{"compound": "SrMg2InSn", "space_group": "I4mm", "system": "(100) surface, 11.7 Å film", "method": "r²SCAN", "density of electronic states g(E) within roughly 0.2 eV on either side of the Fermi level [states/eV per atom]": 0.274}
{"compound": "S4 V3", "space_group": "C2/m", "method": "LDA", "remark": "not the ground state", "density of electronic states g(E) within roughly 0.2 eV on either side of the Fermi level [states/eV per atom]": 0.593, "spin polarisation near the Fermi level [%]": 6.55, "maximum atom-resolved spin moment [μ_B]": 1.644}
{"compound": "Ag5Al3", "system": "(100) film, about 9 Å thick ({103} on the underlying tetragonal axes), with Au for the outermost Ag", "method": "HSE06", "density of electronic states g(E) within roughly 0.2 eV on either side of the Fermi level [states/eV per atom]": 0.245}
{"compound": "Bi1 O1 S2 Te1", "space_group": "P4/nmm", "system": "(100) surface, 11.8 Å thick", "method": "PBEsol", "density of electronic states g(E) within roughly 0.2 eV on either side of the Fermi level [states/eV per atom]": 0.246}
{"compound": "Zr2TiAl3", "space_group": "P63/mmc", "system": "(10-10) surface, 14.0 Å film", "method": "HSE06", "density of electronic states g(E) within roughly 0.2 eV on either side of the Fermi level [states/eV per atom]": 0.710}
{"compound": "Mg2 Pd1", "space_group": "I4/mcm", "method": "r2SCAN+SOC", "remark": "doubtful", "density of electronic states g(E) within roughly 0.2 eV on either side of the Fermi level [states/eV per atom]": 0.236}
{"compound": "Sb6 Sc5 Zr1", "space_group": "C2/m", "system": "(010) surface, 18.4 Å thick", "method": "N12", "density of electronic states g(E) within roughly 0.2 eV on either side of the Fermi level [states/eV per atom]": 0.369}
{"compound": "Hf4InC2Sb", "system": "(11-20) film, about 8 Å thick (on the ordered crystal's own axes), with P for the outermost Sb", "method": "HSE06", "density of electronic states g(E) within roughly 0.2 eV on either side of the Fermi level [states/eV per atom]": 0.376}
{"compound": "Nb2CuC MAX phase", "system": "(11-20) surface, 7.8 Å thick", "method": "r2SCAN+SOC", "density of electronic states g(E) within roughly 0.2 eV on either side of the Fermi level [states/eV per atom]": 0.674}
{"compound": "C1 N3 Ti2 V2", "space_group": "R-3m", "system": "(11-20) surface, 7.4 Å thick", "method": "PBEsol", "density of electronic states g(E) within roughly 0.2 eV on either side of the Fermi level [states/eV per atom]": 0.562}
{"compound": "Ga5 La4 Y1", "space_group": "P4/mmm", "system": "(110) surface, 10.3 Å thick", "method": "HSE06", "density of electronic states g(E) within roughly 0.2 eV on either side of the Fermi level [states/eV per atom]": 0.485}
{"compound": "Ag1 B1 Pd1 Pt1", "space_group": "R3m", "system": "(11-20) surface, 4.6 Å thick", "method": "BLYP", "density of electronic states g(E) within roughly 0.2 eV on either side of the Fermi level [states/eV per atom]": 0.413}